{"formula": "KMn2GaO6", "sg": "Cmcm", "case": "transition: Curie", "xc": "r2SCAN+U fit to orders, Monte Carlo", "Curie temperature from energy mapping [K]": 33}
{"formula": "Ba₂CrRuO₆", "sg": "P6₃mc", "case": "transition: Curie", "xc": "r2SCAN fit to orders, Monte Carlo", "Curie temperature from energy mapping [K]": 634}
{"formula": "NiMnF₆", "sg": "R-3", "xc": "r2SCAN+U fit to orders, Monte Carlo", "Curie temperature from energy mapping [K]": 45, "experiment": "Curie temperature = 39 K (ordered VF3 type)"}
{"formula": "CrSnO₄", "sg": "I4₁md", "case": "transition: Curie", "xc": "r2SCAN+U fit to orders, Monte Carlo", "Curie temperature from energy mapping [K]": 236}
{"formula": "La₄Fe₃O₁₂", "sg": "C2", "case": "transition: Curie", "xc": "r2SCAN+U fit to orders, Monte Carlo", "Curie temperature from energy mapping [K]": 66}
{"formula": "FeCrF₆", "sg": "R-3", "case": "transition: Curie", "xc": "r2SCAN+U fit to orders, Monte Carlo", "Curie temperature from energy mapping [K]": 97}
{"formula": "SrCrF₄", "sg": "I4/mcm", "xc": "r2SCAN+U fit to orders, Monte Carlo", "Curie temperature from energy mapping [K]": 5}
{"formula": "NiMnAc₂O₆", "sg": "Fm-3m", "case": "transition: Curie", "xc": "r2SCAN+U fit to orders, Monte Carlo", "Curie temperature from energy mapping [K]": 348}
{"formula": "ilmenite-type NiMnO₃", "xc": "r2SCAN+U fit to orders, Monte Carlo", "Curie temperature from energy mapping [K]": 244, "experiment": "Curie temperature = 164 °C (ilmenite)"}
{"formula": "LiFeCr₄Se₈", "sg": "F-43m", "case": "transition: Curie", "xc": "r2SCAN fit to orders, Monte Carlo", "Curie temperature from energy mapping [K]": 248}
{"formula": "NiF₃", "sg": "C2/c", "xc": "r2SCAN+U fit to orders, Monte Carlo", "Curie temperature from energy mapping [K]": 206}
{"formula": "LiV2F6", "sg": "P-31c", "case": "transition: Curie", "xc": "r2SCAN+U fit to orders, Monte Carlo", "Curie temperature from energy mapping [K]": 105}
{"formula": "perovskite YTiO₃", "sg": "Pnma", "case": "transition: Curie", "xc": "r2SCAN+U+rVV10 fit to orders, Monte Carlo", "Curie temperature from energy mapping [K]": 55, "experiment": "Curie temperature = 30 K (perovskite)"}
{"formula": "NiCrF6", "sg": "I4/m", "xc": "r2SCAN+U fit to orders, Monte Carlo", "Curie temperature from energy mapping [K]": 109}
{"formula": "RbMnF₄", "sg": "P4/mbm", "case": "transition: Curie", "xc": "r2SCAN+U fit to orders, Monte Carlo", "Curie temperature from energy mapping [K]": 94}
{"formula": "VOBr₂", "sg": "Imm2", "xc": "r2SCAN+U+rVV10 fit to orders, Monte Carlo", "Curie temperature from energy mapping [K]": 17}